nickel copper sulfide Ni3Cu3S8 (No. 166), neutral Cu antisite on the Ni site (Cu_Ni), supercell of 28 atoms / PBEsol+DMFT / largest lasting moment of a d shell in the paramagnet 0.142 μB / largest instantaneous moment of a d shell 1.137 μB
intermetallic PtNi2 (No. 12), (100) facet, thickness t = 7.7 Å / PBEsol+DMFT / largest lasting moment of a d shell in the paramagnet 0.763 μB / largest instantaneous moment of a d shell 1.067 μB / mass enhancement of the quasiparticles 2.275
zincite (ZnO), Pd atom occupying a Zn lattice site (Pd_Zn), 1/18 substitution / PBEsol+DMFT / largest lasting moment of a d shell in the paramagnet 1.735 μB / largest instantaneous moment of a d shell 1.800 μB
wurtz-kesterite Li2CoSnS4, Bi atom occupying a Co lattice site (Bi_Co), 1/4 substitution / PBEsol+DMFT / largest lasting moment of a d shell in the paramagnet 2.819 μB / largest instantaneous moment of a d shell 2.861 μB
Fe2Pd3Ni7 (Cmmm) / PBEsol+DMFT / largest lasting moment of a d shell in the paramagnet 2.730 μB / largest instantaneous moment of a d shell 2.893 μB
zinc bismuth manganese oxide ZnBi2MnO6 (No. 146) / PBEsol+DMFT / largest lasting moment of a d shell in the paramagnet 2.935 μB / largest instantaneous moment of a d shell 3.131 μB
iron thallium sulfide Fe2TlS2 (No. 139), Mn atom occupying a Fe lattice site (Mn_Fe), 1/10 substitution / PBEsol+DMFT / largest lasting moment of a d shell in the paramagnet 0.333 μB / largest instantaneous moment of a d shell 2.084 μB
TiVGe (P4/nmm) / PBEsol+DMFT / largest lasting moment of a d shell in the paramagnet 0.193 μB / largest instantaneous moment of a d shell 1.850 μB / mass enhancement of the quasiparticles 1.242